When O at the N position complexed with F at an interstitial site in Ga1 N1 (charge 0, Cs symmetry, local vibrational mode: the 5th highest of 5, shared by the defect's O and F, in a phonon gap) is calculated with DFT-r2SCAN (remark: its lab check passed, but had no case like this), the ν_harm(¹⁸O) − ν_harm(¹⁶O) for isotopic substitution of the defect O is -7.5 1/cm.
When N at the O position complexed with Y at the Zr position in ordered Hf₀.₅Zr₀.₅O₂ (space group #7) (polar orthorhombic phase, Hf and Zr in alternate (001) planes, charge +1, at a 3-fold site of O, C1 symmetry, local vibrational mode: the only one, mainly a stretch of O-N) is calculated with DFT-r2SCAN (remark: its lab check passed, but had no case like this), the harmonic ¹⁴N → ¹⁵N isotope shift for the defect N atom is -19.7 1/cm and the harmonic isotopic shift on replacing ¹⁶O with ¹⁸O at a site 1.38 Å from the defect's N is -25.3 1/cm.
We ran DFT-r2SCAN on Ge at the Y position complexed with H at an interstitial site in cubic Y₂O₃ (space group #206) (charge 0, C1 symmetry, local vibrational mode: the highest of 3, mainly a stretch of O-H) (remark: rough, as the stretch pulls hard on its neighbours) and found that its deuterium isotopic shift Δν in the harmonic approximation (D substituted for the defect H) is -801.3 1/cm, its harmonic H/D frequency ratio with the defect's H replaced by D is 1.374 and its harmonic isotopic shift on replacing ¹⁶O with ¹⁸O at a site 1.00 Å from the defect's H is -9.4 1/cm.